Computed values

Crystal, Space group, System, Functional, Remark, Result
MgCd4SSe4, Imm2, -, PBEsol, -, theoretical widest gap near the Fermi level 0.831 eV; theoretical gap between filled and empty levels 0.831 eV
CoBr2Cl, Cmcm, -, LDA, doubtful: it includes the strain energy of another functional's geometry, formation energy -0.72 eV/atom
GeSi2, P3m1, "As atom occupying a Si lattice site (next to 4 Si), 1 in 36", PBEsol, -, substitution energy 0.41 eV
InGaPAs, Pmm2, "Sn atom occupying an In lattice site, under -1% of biaxial strain in the (001) plane ({001} on the underlying tetragonal axes), 1 in 8", PET-OMat-S (machine-learned potential), -, substitution energy 0.54 eV
Pb2ZrTiO6 (lead zirconate titanate 50/50), P4mm, "N atom occupying an O lattice site (next to 1 Zr), 1 in 24", r²SCAN0, doubtful, net spin moment of the cell 1 μB
Mg2ZnO3 (magnesium zinc oxide), Immm, "(010) face, 8.6 Å film", SevenNet-l3i5 (machine-learned potential), -, surface energy 0.75 J/m2
Mo-Ru-Ir-Al compound MoRu2Ir2Al4, P3m1, "neutral Al-site vacancy (next to 1 Ir, 3 Mo and 6 Ru), 36-atom cell, from the pure elements", rev-vdW-DF2, doubtful: it includes the strain energy of another functional's geometry, formation energy -0.45 eV
Pd-Au compound PdAu3, -, "(111)-cut slab, about 9 Å thick, with Fe for the outermost Au", vdW-DF-cx, doubtful, density of states within about 0.2 eV of the Fermi level 0.726 states/eV per atom